First-principles data

compound	symmetry	system	theory	remark	result
Ru4FeGa5	P4/mmm	(101) surface, 11.7 Å film	HSE03	-	net magnetic moment 0.38 μB/atom
TiTaW	P3m1	-	SevenNet-0 (machine-learned potential)	-	bulk modulus 200 GPa
YAuO2	P63/mmc	(10-10) surface, 12.2 Å film	LDA	doubtful: it includes the strain energy of another functional's geometry	surface energy 0.96 J/m2
Ga2In8AsP3Sb6	Pm	-	r²SCAN	-	formation energy -0.24 eV/atom
TaW3Se6Te2	Pmm2	-	LDA	-	density of states within about 0.4 eV of the Fermi level 0.294 states/eV per atom
CrRh3	P63/mmc	(0001) surface, 8.4 Å film	r²SCAN	doubtful	net magnetic moment 0.36 μB/atom
TiTaCr4	F-43m	neutral titanium-on-chromium antisite, 24-atom cell	GGA-PBEsol	-	density of states within about 0.4 eV of the Fermi level 0.654 states/eV per atom
Au4Ag5In	C2/m	-	SG4	doubtful: it includes the strain energy of another functional's geometry	formation energy -0.08 eV/atom
CdHg5Te6	P1	Cu substituting for Hg (site 3 of 5), 1 in 10	r²SCAN	-	substitution energy 0.52 eV
Ag7Cu2	P-3m1	(10-11) surface, 9.7 Å film	SevenNet-l3i5 (machine-learned potential)	-	surface energy 0.84 J/m2
Mg8Ga	I4/mmm	tin-on-gallium substitution, 1 in 8	GGA-PBEsol	-	density of states within about 0.4 eV of the Fermi level 0.391 states/eV per atom
LaPtPdAl2	P4/nmm	(100) surface, 8.7 Å film	r²SCAN	-	surface energy 1.31 J/m2
GdRu4Sn6	I-42m	-	SevenNet-l3i5 (machine-learned potential)	-	formation energy -0.34 eV/atom
Cd5HgS6	P2	bismuth-on-sulfur substitution (next to 4 Cd), 1 in 12	r²SCAN	-	lattice constant a 5.891 Å; lattice constant b 5.910 Å; lattice constant c 9.587 Å; mean distance from the doped site to its 4 nearest neighbours 2.816 Å; change in volume per atom 3.231 %
YFeB	P4/nmm	-	GGA-PBEsol	-	density of states within about 0.2 eV of the Fermi level 0.983 states/eV per atom; spin polarisation near the Fermi level -22.46 %; largest spin moment on one atom 0.797 μB
Ag2AlGaS2Te2	C2	-	PET-OMat-S (machine-learned potential)	-	volume 26.4 Å³/atom